With DFT (PBE), we obtain for SnWO5 (Pmn21) an average volume per atom of 15 Å3/atom.